DFT results

[HSE06 hybrid DFT] Sc3CuZn3Si2 in P-62m (remark: doubtful: it includes the strain energy of another functional's geometry): energy of formation = -0.62 eV per atom
[HSE06 hybrid DFT] CdHg3Te4 in Amm2: calculated widest gap near the Fermi level = 0.216 eV, calculated gap between filled and empty levels = 0.216 eV
[DFT (PBEsol)] cubic K₂NiPbN₆O₁₂ in Fm-3, Se_N, sublattice concentration 1/12: net spin moment of the cell = 3 μB, largest spin moment on one atom = 1.351 μB
[HLE17] Ta2Te5Se3 in Pm: density of states within about 0.4 eV of the Fermi level = 0.328 states/eV per atom
[rev-vdW-DF2] monoclinic SnMoPtSe₆ in Cm: energy of formation = -0.31 eV per atom
[r²SCAN+SOC] monoclinic ordered Sn₀.₄Si₀.₁Ge₀.₅ in Cm, V_Sn× (site 3 of 4), 30 atoms/cell: density of states within about 0.4 eV of the Fermi level = 0.204 states/eV per atom
[rMS-RPBEl] tetragonal Lu₂Au₂In in P4/mbm, Cd_Au, sublattice concentration 1/12 (remark: doubtful: it includes the strain energy of another functional's geometry): substitution energy = 1.25 eV
[r2SCAN meta-GGA] HfNi4Al3 in P4/mmm, neutral Al-on-Hf antisite, 32-atom cell, from the pure elements: defect formation energy = -0.11 eV